Task: estimate the r2SCAN+rVV10 result for PhSH adsorbed on Si0.5Ge0.5(100)-(2×1), with one H on each dimer atom (coverage 0.82 per nm², intact) (remark: one random arrangement of the alloy).
Answer: shortest nonbonded S···H distance between adsorbate S and surface H 2.85 angstrom

Task: estimate the r2SCAN+rVV10 result for BuSH adsorbed on amorphous SiO2 with 2.1 OSiMe3 and 2.1 OH per nm² (coverage 0.69 per nm², intact) (remark: one small patch, and a learned potential made the glass; the surface is metastable, as it has a lower form).
Answer: shortest nonbonded S···H distance between adsorbate S and surface H 2.71 angstrom